Simulation summary

formula; symmetry; system; method; work function φ [eV]
hexagonal Ge1 Sb3 Zr5(0001) surface; P63/mcm; top layer a half layer of Zr2Ge, then Zr3Sb3; DFT-r2SCAN; 3.37
orthorhombic erbium cobalt carbide (ErCoC2); Amm2; (011) surface plane, top layer a half layer of Er, then Co; DFT-r2SCAN; 2.63
rhombohedral intermetallic Ca4Ag3Bi(0001) surface; R-3m; top layer a half layer of Ag, then Ca; DFT-r2SCAN; 2.90
monoclinic copper tin telluride (Cu5Sn2Te7); C2; (001) surface plane, top layer Cu, then Te; r2SCAN+rVV10; 4.64
filled skutterudite PrRu4Sb12(100) surface; -; top layer 4 Sb, then 4 Ru; DFT-r2SCAN; 4.63
SrNi2As2; I4/mmm; (001) surface, ending in Sr over As; DFT-r2SCAN; 2.91
hexagonal zirconium molybdenum phosphide (ZrMoP); P-62m; (11-20) surface plane, top layer 2 Mo, then 3 P; DFT-r2SCAN; 3.71
CoPdP; P4/nmm; (001) surface, ending in Pd over P; DFT-r2SCAN; 4.03